formula  space group  case  method  result
Hf2Zr3TiN6  Cm  +0.5% biaxial strain in the (001) plane  DFT (PBE)  density of states within about 0.4 eV of the Fermi energy 0.349 states/eV per atom
TaTi<sub>2</sub>C<sub>2</sub>Si  #187  [11-20] axis strained by +1.6%, remaining dimensions unchanged  r2SCAN meta-GGA  density of states within about 0.4 eV of the Fermi energy 0.353 states/eV per atom; E<sub>strained</sub> − E<sub>unstrained</sub> 2.933 meV/atom; stress along the uniaxial loading direction (positive for tension) 5.081 GPa
Zr<sub>3</sub>VN<sub>4</sub> (zirconium vanadium nitride)  #221  (001) in-plane biaxial strain of +0.5%  DFT (PBEsol)  density of states within about 0.4 eV of the Fermi energy 0.304 states/eV per atom; largest local magnetic moment (spin contribution) 1.842 μB
Au3Cu5Sb8  P-3m1  +1% biaxial strain in the (0001) plane  DFT (PBEsol)  density of states within about 0.4 eV of the Fermi energy 0.427 states/eV per atom; E<sub>strained</sub> − E<sub>unstrained</sub> 1.706 meV/atom; average of the two in-plane principal stresses (tension taken as positive) 1.491 GPa